DFT-HSE06 gives Co at the Ga position (Co_Ga) in GaAs (gallium arsenide) (charge -1, spin 3/2, about Td symmetry, nucleus: As with 1 Co at 2.42 Å and 3 Ga at 2.43 Å, 2.42 Å from the atom with the most spin, mean of 4 alike) a ⁷⁵As nuclear quadrupole coupling constant of -81.7 MHz, an asymmetry of the EFG tensor of 0.00, a Voronoi atomic spin population ρ of 0.038 electrons, a s-projected spin magnetization within the atom's PAW sphere of 0.005 electrons, a p contribution to the site's PAW-sphere spin magnetisation of 0.007 electrons and a d-projected spin magnetization within the atom's PAW sphere of 0.002 electrons.